Calculated properties

rev-vdW-DF2 with spin-orbit coupling gives a stack of α-In2Se3-type In2S3 (fourfold side up), α-In2Se3-type In2S3 (fourfold side down) and α-In2Se3-type In2S3 (fourfold side down) (bottom to top) in AcBbA BcCaB CaAbC stacking (stacking written from the bottom layer up, anion sites capitalized) (remark: not checked against measurements; rough, as the gap is nearly or fully closed; a negative gap means that bands overlap) a calculated band gap of 0.0 eV.
HSE06 on r2SCAN+rVV10 geometries gives antipolar orthorhombic (Pbca) Hf0.5Zr0.5O2 with Nb on 12.5% of the cation sites and N on 6.25% of the anion sites (stress-free, one quasi-random Hf14Zr14Nb4O60N4 cell) (remark: not checked against measurements) a calculated band gap (counting any defect levels) of 3.7 eV.
LDA gives La-doped monoclinic HfO2 (P21/c) with La on 6.25% of cation sites and charge-compensating vacancies on 1.56% of O sites (epitaxially strained to the (001) plane of the polar phase at +3% biaxial strain, in its own lowest-energy orientation, single Hf30La2O63 SQS) (remark: not checked against measurements) a calculated band gap (counting any defect levels) of 3.5 eV.
r2SCAN gives cubic rock salt AlN:O (O on 6.25% of anion sites) with compensating cation vacancies on 2.08% of cation sites (fully relaxed Al47N45O3 supercell) (remark: the same calculation in HSE06 missed its lab check) a calculated band gap (counting any defect levels) of 5.5 eV.
LDA gives Pca2₁ ZrO2 with 6.25% Tb on cation sites, compensated by vacancies on 1.56% of O sites (zero external stress, random alloy modelled by one Zr30Tb2O63 SQS) (remark: not checked against measurements; 4f levels left out) a calculated band gap (counting any defect levels) of 3.5 eV.
PBEsol predicts that wurtzite Al0.75Sc0.25N in which Mg replaces 12.5% of the cations and 4.17% of the N sites are left vacant for charge compensation (zero external stress, random alloy modelled by one Al30Sc12Mg6N46 SQS) (remark: the same calculation in HSE06 missed its lab check) has a calculated band gap (counting any defect levels) of 1.4 eV.
LDA gives a zb-Al0.67Sc0.33N supercell whose cation sublattice is 4.17% beryllium and whose anion sublattice is 4.17% oxygen (zero external stress, random alloy modelled by one Al30Sc16Be2N46O2 SQS) (remark: the same calculation in HSE06 missed its lab check) a calculated band gap (counting any defect levels) of 2.8 eV.
HSE06 on r2SCAN+rVV10 geometries predicts that Hf0.5Zr0.5O2 in the tetragonal P42/nmc structure with Mg replacing 3.12% of the cations, charge-balanced by vacancies on 1.56% of the O sites (epitaxially strained to the (111) plane of the polar phase at +3% biaxial strain, in its own lowest-energy orientation, single Zr16Hf15MgO63 SQS) (remark: not checked against measurements; the tetragonal cell is distorted, and is tetragonal only on average) has a calculated band gap (counting any defect levels) of 5.6 eV.